According to DFT (PBEsol), Ag2Cu3InSn2 (Pm) has a DOS within ~0.2 eV of E$_{F}$ of 0.303 states/eV per atom.